Calculated properties

- Al$_{2}$InP$_{3}$ in Cc, #9, Si$_{Al}$, Wyckoff position 4a (0.0, 0.42, 1): HSE06 hybrid DFT (+1/0) level relative to the valence band maximum 2.28 eV, (+1/0) level's depth below the conduction band minimum 0.04 eV
- K$_{3}$P$_{6}$N$_{11}$ in P4$_{1}$32, #213, Si$_{N}$, Wyckoff position 12d at (0.12, 0.2, 0.45): HSE06 hybrid DFT (remark: further charges may be stable) (+3/+1) level relative to the valence band maximum 0.08 eV, (+3/+1) level's depth below the conduction band minimum 5.32 eV, (+1/0) level relative to the valence band maximum 1.06 eV, (+1/0) level's depth below the conduction band minimum 4.34 eV, (0/−1) level relative to the valence band maximum 2.76 eV, (0/−1) level's depth below the conduction band minimum 2.64 eV